At the TASK level, a C dangling bond (backed by three Si, a C adatom on the hollow site) near the interface of SiO2 on the polar faces of 4H-SiC (model 3) (0.4 Å into the amorphous SiO2 from interface 1, the Si face, (0001), of 4H-SiC against SiO2) (remark: one site in one model; the same calculation in HSE06 missed its lab check) shows a (0/-1) charge transition level above the VBM of 4H-SiC of 1.72 eV.